Computed values

## Ag2Cl13 (P-1)
r²SCAN+rVV10 results
Ag 4d electron count per atom (filled states): 9.4
occupied Ag 4d band center relative to the Fermi level: -3.80 eV
Cl 3p electron count per atom (filled states): 5.1
occupied Cl 3p band center relative to the Fermi level: -2.38 eV

## TaVWMo₃ (#11)
r²SCAN results
Mo 4d electron count per atom (filled states): 5.2
occupied Mo 4d band center relative to the Fermi level: -2.50 eV

## Er₂Au₂In (#127)
r²SCAN results
Er 5d electron count per atom (filled states): 2.2
occupied Er 5d band center relative to the Fermi level: -2.78 eV
Au 5d electron count per atom (filled states): 9.5
occupied Au 5d band center relative to the Fermi level: -5.30 eV
In 5s electron count per atom (filled states): 1.2
occupied In 5s band center relative to the Fermi level: -5.64 eV

## HfFeIn₅ (#123)
r²SCAN results
Hf 5d electron count per atom (filled states): 3.2
occupied Hf 5d band center relative to the Fermi level: -2.49 eV
Fe 3d electron count per atom (filled states): 6.9
occupied Fe 3d band center relative to the Fermi level: -2.58 eV
In 5s electron count per atom (filled states): 1.1
occupied In 5s band center relative to the Fermi level: -6.25 eV